Calculated properties

[r²SCAN+rVV10] isolated MgO(110) slab of 10 cation planes built from the B1 (Fm-3m) phase, 2×2 cell, with 2 × (O added as a peroxide) on each face per 50 Å² cell (remark: not checked against measurements): surface energy (mean of both faces, relative to the crystal and free O2 at 0 K) = 2.4 J/m², energy relative to the bulk rock salt (Fm-3m) phase and free O2 at 0 K = 378.3 meV per cation, ΔE_rxn for bare film + O2 → surface peroxide, per O added (negative if exothermic) = -0.400 eV, abs. face-to-face vacuum-level offset = 0.00 eV, ionisation energy minus that of the adsorbate-free film (taken from the bulk valence band edge, mean of both sides) = 0.21 eV